First-principles data

ωB97M-V/SMD//B3LYP-D4 predicts that the aqueous-phase attack of the H2PO4⁻ ion that cleaves the Si–N bond of Si(NHSiH3)2F-NHSiH3 (a cluster representing silicon nitride) (1 M etchant, 3 more waters treated explicitly, associative channel) (remark: this method missed its lab check; the change with temperature is unreliable; ωB97M-V's Si-N barriers are far below those from measured etch rates) has a maximum Gibbs energy rise from the reactants or any minimum to a later transition state at 80 °C of 48.3 kJ/mol, a per-bond log10 TST rate (rate in s⁻¹) for 1 M etchant at T = 80 °C of 5.7, a maximum Gibbs energy rise from the reactants or any minimum to a later transition state at 160 °C of 65.1 kJ/mol and a per-bond log10 TST rate (rate in s⁻¹) for 1 M etchant at T = 160 °C of 5.1.

optB88-vdW//PBE0-D3(BJ) gives the gas-phase reaction Rh2Cl2(PF3)4 → 2 RhCl(PF3)2 (remark: not checked against measurements) a Δ_dissH(298 K) of 208.3 kJ/mol.

ωB97M-V//ωB97X-D3(BJ) predicts that the reaction GaH3(AsH3)(g) + e⁻ → GaH3⁻(g) + AsH3⁺(g) + e⁻ (remark: not checked against measurements) has a minimum energy thermochemically required for the reaction at 0 K of 9.80 eV.

rev-vdW-DF2//r²SCAN+rVV10 gives HfCp2Cl2 adsorbed on amorphous SiO2 with 2.1 OSiMe3 and 2.1 OH per nm² (adsorbed as the whole molecule, 0.69 per square nanometre) (remark: not checked against measurements; one small patch, and a learned potential made the glass; the surface is metastable, as it has a lower form) an energy of adsorption, negative when adsorption is favorable of -0.85 eV.